Calculated properties

| formula | symmetry | system | functional | remark | result |
|---|---|---|---|---|---|
| wurtzite ZnO | P63mc | carbon at an interstitial site (C_i), in the lowest form on its migration path | DFT (PBEsol) | a rival form or path lies close; not checked against measurements | lowest principal value of the elastic dipole (positive if it expands the crystal) (charge +2, Fermi level at the valence band top) 15.6 eV; middle principal value of the elastic dipole (positive if it expands the crystal) (charge +2, Fermi level at the valence band top) 19.7 eV; highest principal value of the elastic dipole (positive if it expands the crystal) (charge +2, Fermi level at the valence band top) 27.9 eV |
| wurtzite AlN | P63mc | silicon–oxygen defect pair (Si_Al–O_N), in its lowest form at each charge | DD-r²SCAN | not checked against measurements | lowest principal value of the elastic dipole (positive if it expands the crystal) (charge 0) -1.6 eV; middle principal value of the elastic dipole (positive if it expands the crystal) (charge 0) -1.5 eV; highest principal value of the elastic dipole (positive if it expands the crystal) (charge 0) 12.8 eV |
| α-quartz SiO2 | P3221 | Fe on Si's site, in its lowest form at each charge | HSEsol | the supercell may bias an open shell's anisotropy; not checked against measurements | lowest principal value of the elastic dipole (positive if it expands the crystal) (charge -1, Fermi level at the valence band top) 0.7 eV; middle principal value of the elastic dipole (positive if it expands the crystal) (charge -1, Fermi level at the valence band top) 1.5 eV; highest principal value of the elastic dipole (positive if it expands the crystal) (charge -1, Fermi level at the valence band top) 5.9 eV |
| epsilon-CoSi | - | vacancy on the cobalt sublattice (V_Co) | DFT (PBEsol) | not checked against measurements | lowest principal value of the elastic dipole (positive if it expands the crystal) -4.5 eV; middle principal value of the elastic dipole (positive if it expands the crystal) -4.5 eV; highest principal value of the elastic dipole (positive if it expands the crystal) -3.6 eV |
| diamond cubic Si | Fd-3m | indium–aluminum defect pair (In_Si–Al_Si), in its lowest form at each charge | HSE06 hybrid DFT | - | lowest principal value of the elastic dipole (positive if it expands the crystal) (charge 0) 1.3 eV; middle principal value of the elastic dipole (positive if it expands the crystal) (charge 0) 15.4 eV; highest principal value of the elastic dipole (positive if it expands the crystal) (charge 0) 15.4 eV |
| zinc-blende GaP | F-43m | Si on Ga's site next to interstitial H, in its lowest form at each charge | r2SCAN meta-GGA | not checked against measurements | lowest principal value of the elastic dipole (positive if it expands the crystal) (charge 0) -2.6 eV; middle principal value of the elastic dipole (positive if it expands the crystal) (charge 0) 0.1 eV; highest principal value of the elastic dipole (positive if it expands the crystal) (charge 0) 0.1 eV |
| α-Al2O3 | R-3c | hydrogen–vacancy defect pair (H_i–V_Al), in its lowest form at each charge | DD-r²SCAN | the supercell may bias an open shell's anisotropy; not checked against measurements | lowest principal value of the elastic dipole (positive if it expands the crystal) (charge -1, Fermi level at the valence band top) 3.3 eV; middle principal value of the elastic dipole (positive if it expands the crystal) (charge -1, Fermi level at the valence band top) 7.2 eV; highest principal value of the elastic dipole (positive if it expands the crystal) (charge -1, Fermi level at the valence band top) 8.5 eV |
| hafnon (HfSiO4) | - | yttrium substituting for hafnium (Y_Hf), in its lowest form at each charge | HSEsol | the supercell may bias an open shell's anisotropy; not checked against measurements | lowest principal value of the elastic dipole (positive if it expands the crystal) (charge 0) 12.0 eV; middle principal value of the elastic dipole (positive if it expands the crystal) (charge 0) 14.7 eV; highest principal value of the elastic dipole (positive if it expands the crystal) (charge 0) 17.4 eV |
| baddeleyite (ZrO2) | - | vacancy–fluorine defect pair (V_O–F_O), in its lowest form at each charge | r2SCAN meta-GGA | not checked against measurements | lowest principal value of the elastic dipole (positive if it expands the crystal) (charge +1, Fermi level at the valence band top) -4.3 eV; middle principal value of the elastic dipole (positive if it expands the crystal) (charge +1, Fermi level at the valence band top) 0.2 eV; highest principal value of the elastic dipole (positive if it expands the crystal) (charge +1, Fermi level at the valence band top) 2.5 eV |
| ZnGaInO4 | P2/m | vacancy–tin defect pair (V_Ga–Sn_Ga), with its cations ordered, in its lowest form at each charge | DD-r²SCAN | not checked against measurements | lowest principal value of the elastic dipole (positive if it expands the crystal) (charge -2, Fermi level at the valence band top) 7.9 eV; middle principal value of the elastic dipole (positive if it expands the crystal) (charge -2, Fermi level at the valence band top) 14.9 eV; highest principal value of the elastic dipole (positive if it expands the crystal) (charge -2, Fermi level at the valence band top) 21.5 eV |
| wurtzite BeO | - | lithium substituting for beryllium (Li_Be), in its lowest form at each charge | HSE06 hybrid DFT | not checked against measurements | lowest principal value of the elastic dipole (positive if it expands the crystal) (charge +1, Fermi level at the valence band top) 6.2 eV; middle principal value of the elastic dipole (positive if it expands the crystal) (charge +1, Fermi level at the valence band top) 10.6 eV; highest principal value of the elastic dipole (positive if it expands the crystal) (charge +1, Fermi level at the valence band top) 11.5 eV |
| cubic diamond (C) | - | nitrogen–arsenic defect pair (N_C–As_C), in its lowest form at each charge | DD-r²SCAN | the pair may not be bound | lowest principal value of the elastic dipole (positive if it expands the crystal) (charge +2, Fermi level at the valence band top) 29.3 eV; middle principal value of the elastic dipole (positive if it expands the crystal) (charge +2, Fermi level at the valence band top) 32.6 eV; highest principal value of the elastic dipole (positive if it expands the crystal) (charge +2, Fermi level at the valence band top) 32.6 eV |
| θ-TaN | P-6m2 | yttrium substituting for tantalum (Y_Ta) | DFT (PBEsol) | not checked against measurements | lowest principal value of the elastic dipole (positive if it expands the crystal) 9.5 eV; middle principal value of the elastic dipole (positive if it expands the crystal) 13.6 eV; highest principal value of the elastic dipole (positive if it expands the crystal) 13.6 eV |
| MnP-type NiSi | - | vanadium substituting for nickel | DFT (PBEsol) | not checked against measurements | lowest principal value of the elastic dipole (positive if it expands the crystal) 3.4 eV; middle principal value of the elastic dipole (positive if it expands the crystal) 5.1 eV; highest principal value of the elastic dipole (positive if it expands the crystal) 7.9 eV |
| 4H-SiC | P63mc | vacancy on the silicon sublattice (V_Si), in its lowest form at each charge | DD-r²SCAN | not checked against measurements | lowest principal value of the elastic dipole (positive if it expands the crystal) (charge -2, Fermi level at the valence band top) 0.6 eV; middle principal value of the elastic dipole (positive if it expands the crystal) (charge -2, Fermi level at the valence band top) 0.6 eV; highest principal value of the elastic dipole (positive if it expands the crystal) (charge -2, Fermi level at the valence band top) 14.7 eV |
| rutile GeO2 | P42/mnm | Mo on Ge's site, in its lowest form at each charge | HSE06 hybrid DFT | the supercell may bias an open shell's anisotropy; not checked against measurements | lowest principal value of the elastic dipole (positive if it expands the crystal) (charge 0) 7.3 eV; middle principal value of the elastic dipole (positive if it expands the crystal) (charge 0) 9.9 eV; highest principal value of the elastic dipole (positive if it expands the crystal) (charge 0) 16.0 eV |
| CuAu-I ordered InGaAs2 | P-4m2 | interstitial Ni, an ordered alloy, in the lowest form on its migration path | DFT (PBEsol) | a rival form or path lies close; not checked against measurements | lowest principal value of the elastic dipole (positive if it expands the crystal) (charge 0) 0.1 eV; middle principal value of the elastic dipole (positive if it expands the crystal) (charge 0) 2.7 eV; highest principal value of the elastic dipole (positive if it expands the crystal) (charge 0) 5.2 eV |
| beta-Ga2O3 | C2/m | vacancy of O, in its lowest form at each charge | r2SCAN meta-GGA | not checked against measurements | lowest principal value of the elastic dipole (positive if it expands the crystal) (charge 0) -10.0 eV; middle principal value of the elastic dipole (positive if it expands the crystal) (charge 0) -1.6 eV; highest principal value of the elastic dipole (positive if it expands the crystal) (charge 0) 0.7 eV |
| bixbyite In2O3 | Ia-3 | Br on O's site, in its lowest form at each charge | DD-r²SCAN | not checked against measurements | lowest principal value of the elastic dipole (positive if it expands the crystal) (charge +3, Fermi level at the valence band top) 18.9 eV; middle principal value of the elastic dipole (positive if it expands the crystal) (charge +3, Fermi level at the valence band top) 23.3 eV; highest principal value of the elastic dipole (positive if it expands the crystal) (charge +3, Fermi level at the valence band top) 26.9 eV |
| cubic Y2O3 | - | hydrogen–fluorine defect pair (H_i–F_O), in its lowest form at each charge | DD-r²SCAN | not checked against measurements | lowest principal value of the elastic dipole (positive if it expands the crystal) (charge 0) 2.8 eV; middle principal value of the elastic dipole (positive if it expands the crystal) (charge 0) 3.4 eV; highest principal value of the elastic dipole (positive if it expands the crystal) (charge 0) 4.7 eV |
| wurtzite GaN | P63mc | P on N's site next to interstitial N, in its lowest form at each charge | HSE06 hybrid DFT | not checked against measurements | lowest principal value of the elastic dipole (positive if it expands the crystal) (charge 0) 22.3 eV; middle principal value of the elastic dipole (positive if it expands the crystal) (charge 0) 25.8 eV; highest principal value of the elastic dipole (positive if it expands the crystal) (charge 0) 33.0 eV |
| Si2N2O | Cmc21 | Sn on Si's site, in its lowest form at each charge | r2SCAN meta-GGA | not checked against measurements | lowest principal value of the elastic dipole (positive if it expands the crystal) (charge 0) 6.8 eV; middle principal value of the elastic dipole (positive if it expands the crystal) (charge 0) 9.9 eV; highest principal value of the elastic dipole (positive if it expands the crystal) (charge 0) 12.5 eV |
| HfZrO4 | Pc | Ga on Hf's site, an ordered alloy, in its lowest form at each charge | HSE06 hybrid DFT | not checked against measurements | lowest principal value of the elastic dipole (positive if it expands the crystal) (charge -1, Fermi level at the valence band top) -3.2 eV; middle principal value of the elastic dipole (positive if it expands the crystal) (charge -1, Fermi level at the valence band top) -2.0 eV; highest principal value of the elastic dipole (positive if it expands the crystal) (charge -1, Fermi level at the valence band top) 4.5 eV |
| beta-Si3N4 | - | rhodium at an interstitial site (Rh_i), in its lowest form at each charge | r2SCAN meta-GGA | the supercell may bias an open shell's anisotropy; not checked against measurements | lowest principal value of the elastic dipole (positive if it expands the crystal) (charge +1, Fermi level at the valence band top) 4.7 eV; middle principal value of the elastic dipole (positive if it expands the crystal) (charge +1, Fermi level at the valence band top) 5.0 eV; highest principal value of the elastic dipole (positive if it expands the crystal) (charge +1, Fermi level at the valence band top) 5.0 eV |
| MgO | Fm-3m | N on O's site next to a vacancy of Mg, in its lowest form at each charge | DD-r²SCAN | the supercell may bias an open shell's anisotropy; not checked against measurements | lowest principal value of the elastic dipole (positive if it expands the crystal) (charge +1, Fermi level at the valence band top) 2.9 eV; middle principal value of the elastic dipole (positive if it expands the crystal) (charge +1, Fermi level at the valence band top) 9.8 eV; highest principal value of the elastic dipole (positive if it expands the crystal) (charge +1, Fermi level at the valence band top) 12.1 eV |
| cubic InP | F-43m | vacancy on the indium sublattice (V_In), in its lowest form at each charge | DD-r²SCAN | - | lowest principal value of the elastic dipole (positive if it expands the crystal) (charge -2, Fermi level at the valence band top) -9.9 eV; middle principal value of the elastic dipole (positive if it expands the crystal) (charge -2, Fermi level at the valence band top) -5.7 eV; highest principal value of the elastic dipole (positive if it expands the crystal) (charge -2, Fermi level at the valence band top) -5.7 eV |
| monoclinic HfO2 | P21/c | lithium at an interstitial site (Li_i), in its lowest form at each charge | r2SCAN meta-GGA | not checked against measurements | lowest principal value of the elastic dipole (positive if it expands the crystal) (charge +1, Fermi level at the valence band top) -2.6 eV; middle principal value of the elastic dipole (positive if it expands the crystal) (charge +1, Fermi level at the valence band top) 2.7 eV; highest principal value of the elastic dipole (positive if it expands the crystal) (charge +1, Fermi level at the valence band top) 7.9 eV |
| Ge-I | - | hydrogen–arsenic defect pair (H_i–As_Ge), in its lowest form at each charge | DD-r²SCAN | - | lowest principal value of the elastic dipole (positive if it expands the crystal) (charge 0) 1.8 eV; middle principal value of the elastic dipole (positive if it expands the crystal) (charge 0) 1.8 eV; highest principal value of the elastic dipole (positive if it expands the crystal) (charge 0) 5.7 eV |
| L12 Al3Sc | Pm-3m | Zn on Al's site | r2SCAN meta-GGA | not checked against measurements | lowest principal value of the elastic dipole (positive if it expands the crystal) -1.0 eV; middle principal value of the elastic dipole (positive if it expands the crystal) -0.5 eV; highest principal value of the elastic dipole (positive if it expands the crystal) -0.5 eV |